First-principles data

Q: What does LDA give for the mercury chloride HgCl in Fm-3m (remark: doubtful: it includes the strain energy of another functional's geometry)?
A: The energy relative to the I4/mmm phase is 328.1 meV/atom.

Q: What does SevenNet-l3i5 (machine-learned potential) give for alpha-cristobalite SiO2?
A: The energy relative to the I4/mmm phase is -9.61 meV/atom.

Task: estimate the vdW-DF2 result for the tantalum oxide Ta2O5 in Pmmn.
Answer: energy relative to the I4/mmm phase -147.0 meV/atom

Task: estimate the r²SCAN+D3(BJ) result for the mercury bromide HgBr in P6_3mc.
Answer: energy relative to the I4/mmm phase 398.6 meV/atom

Q: What does r²SCAN give for the niobium oxide Nb2O5 in Pbam?
A: The energy relative to the I4/mmm phase is -72.99 meV/atom.

Task: estimate the PBEsol result for the barium oxide BaO2 in Pnma.
Answer: energy relative to the I4/mmm phase 14.86 meV/atom

Q: What does MEAM (force field) give for Fe2Ni intermetallic in I4/mmm (initial structure: Fmmm)?
A: The energy relative to the I4/mmm phase is 0.00 meV/atom.

Task: estimate the PBE result for the rubidium copper oxide RbCuO in I4/mmm (I-4m2 symmetry prior to optimization) (remark: doubtful: it includes the strain energy of another functional's geometry).
Answer: energy relative to the I4/mmm phase -0.03 meV/atom

Q: What does PBEsol give for NaSn2 in Fd-3m?
A: The energy relative to the I4/mmm phase is 156.5 meV/atom.

Task: estimate the PBEsol+D3(BJ) result for the barium sulfide BaS2 in Cmmm (remark: doubtful: it includes the strain energy of another functional's geometry).
Answer: energy relative to the I4/mmm phase 2.17 meV/atom

Q: What does rev-vdW-DF2 give for H in Cmce?
A: The energy relative to the I4/mmm phase is -1.15 meV/atom.

Task: estimate the WC result for Cu in Fm-3m (remark: doubtful: it includes the strain energy of another functional's geometry).
Answer: energy relative to the I4/mmm phase -40.29 meV/atom

Task: estimate the SevenNet-l3i5 (machine-learned potential) result for the sodium silver oxide NaAgO in I4/mmm (I-4m2 symmetry prior to optimization).
Answer: energy relative to the I4/mmm phase 0.00 meV/atom

Task: estimate the LDA result for rock-salt LiCl.
Answer: energy relative to the I4/mmm phase -75.69 meV/atom

Task: estimate the PET-OMat-S (machine-learned potential) result for AgIn2 intermetallic in I4/mcm.
Answer: energy relative to the I4/mmm phase 49.03 meV/atom

Q: What does PBEsol give for CaC2-II in C2/c?
A: The energy relative to the I4/mmm phase is -5.13 meV/atom.